DFT results

Task: estimate the DFT-PBEsol result for SrSnS3 (space group C2/m).
Answer: lowest optical phonon frequency at Γ (imaginary shown as negative) -52.28 1/cm

Q: What does MACE-MPA-0 (machine-learned potential) give for Sb2Se5 (space group C2/c)?
A: The lowest optical phonon frequency at Γ (imaginary shown as negative) is 23.53 1/cm.

Q: What does DFT-r2SCAN give for Ti₂BN (space group Cmcm, #63) (+2.25% [100]/[010] shear strain)?
A: The lowest optical phonon frequency at Γ (imaginary shown as negative) is 181.4 1/cm.

Q: What does PET-OMAD-S (machine-learned potential) give for SnCd₄S₅ (space group I4/mmm, #139) (at 2 GPa)?
A: The lowest optical phonon frequency at Γ (imaginary shown as negative) is 39.51 1/cm.

Q: What does DFT-PBEsol give for B19′ TiNi (+2% uniaxial deformation along [100])?
A: The lowest optical phonon frequency at Γ (imaginary shown as negative) is 143.3 1/cm.

Q: What does DFT-r2SCAN give for MgAl2SeS2Te (space group P1)?
A: The lowest optical phonon frequency at Γ (imaginary shown as negative) is 79.31 1/cm, the relative permittivity εr (electronic contribution, averaged over directions) is 4.904 and the orientationally averaged refractive index in the long-wavelength limit is 2.215.

Task: estimate the DFT-r2SCAN result for AgLaSeS (space group P3m1, #156).
Answer: lowest optical phonon frequency at Γ (imaginary shown as negative) 10.43 1/cm

Q: What does DFT-PBEsol give for Al₄N₃As (space group R-3m, #166)?
A: The lowest optical phonon frequency at Γ (imaginary shown as negative) is -114.0 1/cm.

Task: estimate the PET-OMat-S (machine-learned potential) result for ordered Cd₀.₆Hg₀.₄Se (space group R3m, #160) (under biaxial strain of -0.5% in the (10-10) plane).
Answer: lowest optical phonon frequency at Γ (imaginary shown as negative) 17.94 1/cm

Q: What does r2SCAN+D4 give for Ga3AlPAs3 (space group Pmm2) (+0.5% biaxial strain in the (001) plane)?
A: The lowest optical phonon frequency at Γ (imaginary shown as negative) is 77.49 1/cm, the relative permittivity εr (electronic contribution, averaged over directions) is 10.04 and the orientationally averaged refractive index in the long-wavelength limit is 3.169.

Task: estimate the DFT-r2SCAN result for Rb₂PoBr₆ (space group I4/m, #87).
Answer: lowest optical phonon frequency at Γ (imaginary shown as negative) 20.70 1/cm

Task: estimate the MACE-MPA-0 (machine-learned potential) result for SbInSe₃ (space group R3c, #161).
Answer: lowest optical phonon frequency at Γ (imaginary shown as negative) 23.69 1/cm